DFT results

rev-vdW-DF2 run on K2Mn(SO4)2·2H2O [P-1] finished: calculated VBM–CBM gap = 2.50 eV